Formula  Space group  Case  measured  Method  Remark  Result
SnSSe  I41md  +1% uniaxial strain along [110]  -  hybrid DFT (HSE06)  -  computed min. direct gap 1.485 eV
MgO2  Pa-3  +1.5% uniaxial strain along [001]  -  WC  -  E$_{strain}$ 1.373 meV/atom; axial stress under uniaxial loading (tensile positive) 3.042 GPa
RbH$_{2}$PO$_{3}$S  Cm  -  -  DFT (r2SCAN)  -  V/N 15.2 Å³ per atom
CsVI$_{3}$  P6$_{3}$/mmc  -  ordered moment = 1.64 μB (CsNiCl3 type, for V, neutron diffraction)  LDA+U  not the ground state  highest spin magnetic moment among all atomic sites 2.686 μB
CoNi3Cu2Sn2  Fmmm  at 6 GPa  -  DFT-PBEsol  -  V/N 12.3 Å³ per atom
Pb$_{3}$CaTe$_{4}$  Cmmm  -  -  DFT (r2SCAN)  doubtful  directionally averaged hole effective mass (harmonic mean) 0.139 m0
In$_{3}$Ga$_{2}$AsP$_{4}$  R3m  -  -  DFT (r2SCAN)  -  min. optical phonon freq. at Γ (imag. as negative) 39.69 cm-1; orientation-averaged phonon thermal conductivity at 300 K 21.64 W/m·K; phonon thermal conductivity perpendicular to the c-axis at 300 K 24.23 W/m·K; direction-averaged lattice contribution to the thermal conductivity at 300 K with every element isotopically pure 21.89 W/m·K
Ti$_{3}$Mo$_{3}$Ge$_{2}$Si  P$\bar{6}$2m  uniaxial [0001] strain of -2%  -  DFT (LDA)  -  electronic DOS in a window of about ±0.2 eV centered on the Fermi energy 0.792 states/eV per atom
TaCuGa$_{2}$  P4/mmm  -  -  DFT (LDA)  without LO-TO splitting  highest optical phonon frequency at Γ 248 cm-1
YZnSn2  P4/nmm  -  -  DFT (r2SCAN)  -  V/N 23.2 Å³ per atom
BaCoAsO$_{6}$  P312  -  -  r2SCAN+rVV10  -  electron effective mass 2.17 m0
CoNiCuSn$_{2}$  P3m1  -1% (11$\bar{2}$0) biaxial strain  -  DFT (r2SCAN)  -  a-axis length 4.153 angstrom; c-axis lattice parameter 5.096 angstrom; density 9.049 g cm⁻³; ⟨d$_{NN}$⟩ 2.491 angstrom; shortest Cu–X distance (X in the first shell) 2.541 angstrom; longest Cu bond length in the first coordination shell 2.898 angstrom